Task: estimate the LDA result for CrC [Fm-3m] (+1.6% biaxial strain in the (110) plane).
Answer: net spin moment 0.0 μB/atom

Task: estimate the WC result for tetragonal Ga1 Mg1 Pd1 [#107].
Answer: calculated E_g 0.0 eV

Q: What does PET-MAD-S 1.6 (machine-learned potential) give for rhombohedral Au1 Cl1 Cs2 [#160]?
A: The elastic constant C44 is 8.92 GPa, the isotropic Poisson ratio (VRH) is 0.324, the polycrystalline longitudinal sound velocity is 1.955 km/s, the polycrystalline transverse sound velocity is 0.998 km/s and the Θ_D (elastic) is 94.15 K.

Q: What does r2SCAN give for tetragonal Ag2 I4 Se1 [#87]?
A: The electron effective mass is 0.67 m0.

Task: estimate the LDA result for trigonal Pb3 Se1 Te2 [#164].
Answer: average volume per atom 30 A^3/atom

Task: estimate the PET-OMat-S (machine-learned potential) result for cubic Ir1 P1 Te1 [#198].
Answer: average volume per atom 19 A^3/atom

Task: estimate the PBEsol result for tetragonal Co2 Ir1 Nb1 [#123] (+1.6% biaxial strain in the (110) plane, other dimensions held).
Answer: DOS near E_F (about ±0.2 eV) 0.835 states/eV per atom, average electron speed at the Fermi level 3.154 10⁵ m/s, directionally averaged bare plasma frequency 4.580 eV, directionally averaged resistivity–mean free path product 9.920 10⁻¹⁶ Ω m², ΔE vs. the undeformed cell 13.22 meV atom⁻¹ and average in-plane stress (tensile positive) 10.02 GPa

Task: estimate the vdW-DF-cx result for orthorhombic Ag1 Au2 In2 Ni3 [#21].
Answer: average volume per atom 15 A^3/atom

Q: What does LDA give for orthorhombic Hf2 Sn1 [#65] (+2% biaxial strain in the (100) plane)?
A: The average volume per atom is 21 A^3/atom.

Q: What does SOGGA give for cubic Cu4 Rh1 Sc1 [#216]?
A: The average volume per atom is 13 A^3/atom.

Task: estimate the PET-MAD-S 1.6 (machine-learned potential) result for rhombohedral Co1 O2 Pt1 [#166] (+1.2% biaxial strain in the (0001) plane).
Answer: lowest zone-center optical phonon frequency (negative if imaginary) 152.2 1/cm

Q: What does HISS give for cubic Al1 Au1 [#198] (on the lattice of PtAl)?
A: The DOS near E_F (about ±0.2 eV) is 0.153 states/eV per atom.